Simulation summary

## FeNi3Al4 intermetallic (space group P4/mmm), +2.4% (100) biaxial strain
PET-OMAD-S (machine-learned potential) results
lowest optical phonon at the zone centre (negative if imaginary): 115.0 cm⁻¹

## rhodium copper silicide (Rh2CuSi) (space group Fm-3m)
DFT (r2SCAN) results
lowest optical phonon at the zone centre (negative if imaginary): 199.0 cm⁻¹

## lutetium tantalum phosphide (LuTaP2) (space group P6_3/mmc)
hybrid DFT (HSE06) results
lowest optical phonon at the zone centre (negative if imaginary): 72.67 cm⁻¹

## zirconium molybdenum nitride (ZrMo3N2) (space group Amm2)
SevenNet-0 (machine-learned potential) results
lowest optical phonon at the zone centre (negative if imaginary): -96.10 cm⁻¹

## PbSi3C3Sn (space group Pm)
DFT (PBEsol) results
lowest optical phonon at the zone centre (negative if imaginary): 66.95 cm⁻¹

## Hf5Hg intermetallic (space group P4/mmm)
MACE-MPA-0 (machine-learned potential) results
lowest optical phonon at the zone centre (negative if imaginary): 47.27 cm⁻¹

## B2 cobalt aluminide, shear strain of +3% between the [001] and [110] directions
DFT-LDA results
lowest optical phonon at the zone centre (negative if imaginary): 329.3 cm⁻¹

## zinc germanium phosphide (space group P-4m2), (001)-plane biaxial strain: +3%, cell clamped out of plane
DFT (PBEsol) results
lowest optical phonon at the zone centre (negative if imaginary): 96.89 cm⁻¹

## silicon tetrafluoride (space group I-43m), P = 4 GPa
rVV10 results
lowest optical phonon at the zone centre (negative if imaginary): 182.3 cm⁻¹

## cesium copper fluoride (Cs3CuF6) (space group P-1), P = 2 GPa
hybrid DFT (HSE06) results
lowest optical phonon at the zone centre (negative if imaginary): 31.85 cm⁻¹

## Ti2CuSn intermetallic (space group P4/mmm)
optPBE-vdW results
lowest optical phonon at the zone centre (negative if imaginary): 114.8 cm⁻¹

## CBrN (space group Pmmn), P = 4 GPa
r2SCAN+D3(BJ) results
lowest optical phonon at the zone centre (negative if imaginary): 80.66 cm⁻¹